{"compound": "Al substituting for Cu at the Σ5 (310)[001] symmetric tilt grain boundary in θ-CuAl2", "system": "one antisite atom per 0.91 nm²", "method": "r²SCAN", "remark": "not checked against measurements", "segregation energy from a substitutional site in bulk CuAl2 (negative if bound) (most stable site) [eV]": -0.03}